According to DFT (r2SCAN), euclase (BeAlSiO₄(OH)) has a shear modulus of 101 GPa and a Young's modulus of 249 GPa.
At the DFT (r2SCAN) level, Ti₃Ni₄Ga₂ in R-3m shows a shear modulus of 53 GPa and a Young's modulus of 142 GPa.
According to r2SCAN+rVV10, CdZn₂Te₃ in Cc has a shear modulus of 20 GPa and a Young's modulus of 54 GPa.
According to DFT (r2SCAN), PdSi₂₆C₂₇ in F-43m has a shear modulus of 177 GPa and a Young's modulus of 420 GPa.
At the DFT (r2SCAN) level, Pb₃TiO₅ in P4mm shows a shear modulus of 28 GPa and a Young's modulus of 70 GPa.
According to DFT (PBEsol), Sc₂Ni₂Si in Immm has a shear modulus of 48 GPa and a Young's modulus of 128 GPa.
At the DFT (r2SCAN) level, W₂Mo₅ in R-3m shows a shear modulus of 138 GPa and a Young's modulus of 356 GPa.
At the DFT (r2SCAN) level, Ca₂Rh₄PtB₄ in Fmmm shows a shear modulus of 92 GPa and a Young's modulus of 235 GPa.